DFT results

r²SCAN predicts that Li$_8$PuS$_6$ [R-3] has a mean Li Bader volume of 3.6 Å3, a mean Pu Bader volume of 18.4 Å3 and a mean S Bader volume of 35.2 Å3.
r²SCAN gives AcCrO$_4$Br [C2/m] a mean Cr Bader volume of 7.2 Å3, a mean Ac Bader volume of 22.5 Å3, a mean Br Bader volume of 38.3 Å3 and a mean O Bader volume of 17.2 Å3.
r²SCAN predicts that Na$_2$Cd$_2$TeO$_6$ [C2/m] has a mean Na Bader volume of 8.6 Å3, a mean Cd Bader volume of 14.9 Å3, a mean Te Bader volume of 8.7 Å3 and a mean O Bader volume of 15.6 Å3.
r²SCAN predicts that Ba$_2$Ru$_4$Ge$_3$As [Amm2] has a mean Ba Bader volume of 25.7 Å3, a mean Ru Bader volume of 19.7 Å3, a mean Ge Bader volume of 20.1 Å3 and a mean As Bader volume of 21.5 Å3.
r²SCAN gives VNiPt [Pmmm] a mean V Bader volume of 9.3 Å3, a mean Ni Bader volume of 11.7 Å3 and a mean Pt Bader volume of 17.5 Å3.
r²SCAN gives copper iodate [P2$_1$] a mean Cu Bader volume of 9.5 Å3, a mean I Bader volume of 16.3 Å3 and a mean O Bader volume of 15.0 Å3.
r²SCAN gives Ca$_2$Rh$_5$InSi$_2$ [P4/mbm] a mean Ca Bader volume of 12.2 Å3, a mean Rh Bader volume of 20.4 Å3, a mean In Bader volume of 17.8 Å3 and a mean Si Bader volume of 10.5 Å3.
r²SCAN+U gives Ba2BiCoO6 [I4/mmm] a mean Ba Bader volume of 21.8 Å3, a mean Bi Bader volume of 12.2 Å3, a mean Co Bader volume of 7.8 Å3 and a mean O Bader volume of 13.0 Å3.
r²SCAN+rVV10 gives C$_{10}$H$_{16}$BrCuN$_4$Se$_2$ [C2/c] a mean N Bader volume of 10.9 Å3, a mean H Bader volume of 6.2 Å3, a mean Cu Bader volume of 19.2 Å3, a mean C Bader volume of 9.6 Å3, a mean Se Bader volume of 33.8 Å3 and a mean Br Bader volume of 39.2 Å3.
r²SCAN+rVV10 gives CsZnSnBr$_5$ [C2/c] a mean Cs Bader volume of 39.7 Å3, a mean Zn Bader volume of 14.0 Å3, a mean Sn Bader volume of 24.0 Å3 and a mean Br Bader volume of 41.5 Å3.
r²SCAN+U predicts that CaPu2F11 [Ibam] has a mean Ca Bader volume of 11.7 Å3, a mean Pu Bader volume of 15.1 Å3 and a mean F Bader volume of 15.6 Å3.
r²SCAN+rVV10 predicts that Nb3TeBr3Cl4 [P3m1] has a mean Nb Bader volume of 14.0 Å3, a mean Te Bader volume of 33.9 Å3, a mean Br Bader volume of 31.9 Å3 and a mean Cl Bader volume of 27.9 Å3.
r²SCAN predicts that Cu$_2$U$_3$Se$_7$ [P6$_3$] has a mean Cu Bader volume of 13.5 Å3, a mean U Bader volume of 20.5 Å3 and a mean Se Bader volume of 26.2 Å3.
r²SCAN predicts that Zr$_7$Ir$_3$ [P6$_3$mc] has a mean Zr Bader volume of 17.5 Å3 and a mean Ir Bader volume of 29.8 Å3.
r²SCAN predicts that Cu$_3$Ag$_4$ [I4/mmm] has a mean Cu Bader volume of 11.9 Å3 and a mean Ag Bader volume of 16.9 Å3.
r²SCAN predicts that Ca$_6$CoN$_5$ [P6$_3$/mcm] has a mean Ca Bader volume of 13.7 Å3, a mean Co Bader volume of 17.4 Å3 and a mean N Bader volume of 20.8 Å3.
r²SCAN predicts that double perovskite BYNO has a mean Ba Bader volume of 23.1 Å3, a mean Y Bader volume of 11.8 Å3, a mean Nb Bader volume of 8.7 Å3 and a mean O Bader volume of 14.1 Å3.
r²SCAN predicts that Sc$_5$S$_2$ [C2/c] has a mean Sc Bader volume of 17.0 Å3 and a mean S Bader volume of 26.1 Å3.
r²SCAN predicts that TiAsSe [Immm] has a mean Ti Bader volume of 9.9 Å3, a mean As Bader volume of 21.3 Å3 and a mean Se Bader volume of 23.0 Å3.
r²SCAN predicts that BaAuIn [P-6m2] has a mean Ba Bader volume of 28.5 Å3, a mean Au Bader volume of 34.5 Å3 and a mean In Bader volume of 30.7 Å3.
r²SCAN gives Rb$_2$Zn$_5$As$_4$ [Cmcm] a mean Rb Bader volume of 24.9 Å3, a mean Zn Bader volume of 15.5 Å3 and a mean As Bader volume of 29.0 Å3.
r²SCAN+rVV10 predicts that C$_{20}$H$_{26}$MnN$_4$O$_{12}$S$_2$ [P-1] has a mean N Bader volume of 13.7 Å3, a mean H Bader volume of 4.0 Å3, a mean Mn Bader volume of 10.4 Å3, a mean C Bader volume of 9.9 Å3, a mean O Bader volume of 17.1 Å3 and a mean S Bader volume of 3.6 Å3.
r²SCAN+rVV10 predicts that K$_3$NaTh$_2$Te$_6$ [C2/m] has a mean K Bader volume of 22.7 Å3, a mean Na Bader volume of 10.5 Å3, a mean Th Bader volume of 24.5 Å3 and a mean Te Bader volume of 53.3 Å3.
r²SCAN+rVV10 predicts that PuSBr [Pmmn] has a mean Pu Bader volume of 21.2 Å3, a mean S Bader volume of 30.7 Å3 and a mean Br Bader volume of 37.8 Å3.